{"compound": "gallium(III) antimonide", "space_group": "F4̄3m", "system": "slip by 1/2[11̄0] on the (111) plane, in the glide set", "method": "DFT (r2SCAN)", "slip vector magnitude [Å]": 4.336}
{"compound": "V", "space_group": "Im-3m", "system": "slip by 1/2[1-11] on (110), under 3% compressive strain along the plane's normal, counting the work against that constant stress", "method": "DFT (r2SCAN)", "slip vector magnitude [Å]": 2.583}
{"compound": "GaN", "space_group": "F-43m", "system": "slip by 1/2[1-10] on (111), in the glide set", "method": "DFT (r2SCAN)", "slip vector magnitude [Å]": 3.181}
{"compound": "cadmium(II) selenide", "space_group": "P6₃mc", "system": "slip by 1/3[11̄00] on the (0001) plane, in the glide set", "method": "DFT (r2SCAN)", "slip vector magnitude [Å]": 2.506}
{"compound": "boron nitride", "space_group": "F4̄3m", "system": "slip by 1/2[11̄0] on the (111) plane, in the shuffle set, under 2% tensile biaxial strain in the plane", "method": "DFT (r2SCAN)", "slip vector magnitude [Å]": 2.604}
{"compound": "carborundum", "space_group": "F4̄3m", "system": "slip by 1/2[11̄0] on the (111) plane, in the shuffle set, under 2% compressive biaxial strain in the plane", "method": "DFT (r2SCAN)", "slip vector magnitude [Å]": 3.019}
{"compound": "indium monoarsenide", "space_group": "F4̄3m", "system": "slip by 1/2[11̄0] on the (111) plane, in the shuffle set, with 2×10²⁰ free holes per cm³", "method": "DFT (r2SCAN)", "slip vector magnitude [Å]": 4.320}
{"compound": "RhAl", "space_group": "Pm-3m", "system": "slip by 1/2[1-11] on (110), under 2% tensile biaxial strain in the plane", "method": "DFT (r2SCAN)", "slip vector magnitude [Å]": 2.631}